First-principles data

formula, symmetry, case, theory, remark, result
Ga7P3As2Sb2, R3m, -, GFN1-xTB (tight binding), -, bulk modulus B 61 GPa
TaAu, P4/nmm, 2 + 2 superlattice, MACE-MPA-0 (machine-learned potential), -, volume per atom 18 Å³ per atom
Ba2SrZn, P4mm, -, DFT-PBEsol, -, volume per atom 43 Å³ per atom
Mg2CoSn, P6_3/mmc, -, DFT (LDA), doubtful: it includes the strain energy of another functional's geometry, heat of formation 0.0 eV atom⁻¹
LaLuCu2O2Se2, P4mm, -, DFT-HSE06, -, calculated band gap 2.1 eV
Hf3Cu, P4/mmm, on the lattice of Hf3Pd, DFT-PBEsol, -, ρ(300 K) 49 uOhm cm
RhPd5, P4/mmm, (100) plane strained biaxially by -1%, DFT-HSE06, -, wavenumber of the lowest-lying optical phonon at the Brillouin zone centre (negative if imaginary) 63.80 cm⁻¹
MgZn4Te5, I-4m2, -, DFT-PBEsol, -, heat of formation -0.5 eV atom⁻¹
Zn2Hg4Se5Te, P3m1, -, PET-OMAD-S (machine-learned potential), -, wavenumber of the lowest-lying optical phonon at the Brillouin zone centre (negative if imaginary) 16.09 cm⁻¹
half-Heusler TaFeSb, -, -, MS1, -, directionally averaged hole effective mass (harmonic mean) 0.913 m0
Sr2PbSnO6, P2_1/c, -, rev-vdW-DF2, -, electron effective mass 0.53 m0
HgZn4S5, I-4, -, DFT-PBEsol, -, Debye characteristic temperature from elastic data 296.9 K
TiNbWAg, Pmmm, -, AM05, -, DOS near E_F (about ±0.2 eV) 0.865 states/eV per atom; mean magnitude of the group velocity on the Fermi surface 3.665 10⁵ m/s
PbRuTeO6, P312, -, DFT-r2SCAN, without LO-TO splitting, highest phonon wavenumber at q = 0 (without LO–TO splitting) 653 cm⁻¹
TlZnF3, Pm-3m, -, PET-MAD-S 1.6 (machine-learned potential), -, volume per atom 14 Å³ per atom
LiLu2TaO6, P2_1/c, in the unit cell of LiLa2TaO6, DD-r2SCANH, -, "calculated direct gap E_g,dir 6.685 eV"
ordered Mg0.2Cd0.8Se, R3m, -, r2SCAN+D3(BJ)-ATM, -, electron effective mass 0.12 m0
W3Ru, Fm-3m, -, DFT-r2SCAN, -, calculated band gap 0.0 eV
NaRb2TlBr6, R-3, -, r2SCAN+rVV10, -, volume per atom 33 Å³ per atom
Nb3Se2, I4/mmm, -, RPA@r2SCAN, doubtful: it includes the strain energy of another functional's geometry, heat of formation -0.7 eV atom⁻¹
In3Al4P4As3, R3m, pressure: 4 GPa, DFT-PBEsol, -, volume per atom 22 Å³ per atom
Hf4ZrTiN4, P2/m, -, DFT-PBEsol, -, heat of formation -1.6 eV atom⁻¹
AlSiCN, P3m1, (0001) plane strained biaxially by +1.2%, WC, -, calculated band gap 3.4 eV
KNaMgTe2, I-4m2, -, DFT (LDA), -, wavenumber of the lowest-lying optical phonon at the Brillouin zone centre (negative if imaginary) 49.48 cm⁻¹